Simulation summary

compound; space group; case; method; remark; result
TiN; Fm-3m; under negative hydrostatic pressure; r2SCAN; "not checked against measurements; run without spin, though a magnetic state lies lower at the highest stress; approximate; only a few wavevectors were tested"; "ideal strength (true stress, limited by phonon instability) 30.6 GPa; mean linear strain ε_eng at first instability 4.8 %"
CoSi2; Fm-3m; fluorite phase, compressive loading parallel to [100], uniaxial stress condition; r2SCAN; "not checked against measurements; approximate; only a few wavevectors were tested"; "critical true stress σ_c (elastic instability occurs first) 35.1 GPa; critical engineering compressive strain ε_c for the first lattice instability 12.2 %"
ZrB2; P6/mmm; AlB2 prototype, fully relaxed shear in the (0001)[2-1-10] slip system; r2SCAN; "not checked against measurements; approximate; only a few wavevectors were tested"; "ideal strength (true stress, limited by phonon instability) 41.4 GPa; engineering shear strain at which the crystal first becomes unstable 23.5 %"
SiC; P63mc; 4H, relaxed (pure) shear in the (11-20)[0001] system; r2SCAN; "not checked against measurements; approximate; only a few wavevectors were tested"; "critical true stress σ_c (elastic instability occurs first) 44.9 GPa; engineering shear strain at which the crystal first becomes unstable 34.0 %"
Ga2O3; C2/m; β-gallia type, b < c < a setting, β = 104°, biaxially strained with ε_xx = ε_yy ≥ 0 and σ_zz = 0, z normal to (010); r2SCAN; "not checked against measurements; approximate; only a few wavevectors were tested"; "critical true stress σ_c (elastic instability occurs first) 20.2 GPa; biaxial engineering strain at first instability 6.8 %"
Mo; Im-3m; under uniaxial tension along [111], all other stress components relaxed; r2SCAN; "not checked against measurements; approximate; only a few wavevectors were tested"; "ideal strength (true stress, limited by phonon instability) 31.6 GPa; nominal tensile strain at the onset of instability 22.2 %"
ZrN; Fm-3m; in tension along [100], other stresses relaxed; r2SCAN; "not checked against measurements; approximate; only a few wavevectors were tested"; "ideal strength (true stress, limited by phonon instability) 28.3 GPa; nominal tensile strain at the onset of instability 9.5 %"
C; Fd-3m; uniaxial strain ⊥ (110), zero transverse strain; r2SCAN; "not checked against measurements; approximate; only a few wavevectors were tested"; "critical true stress σ_c (elastic instability occurs first) 115.0 GPa; nominal tensile strain at the onset of instability 19.2 %"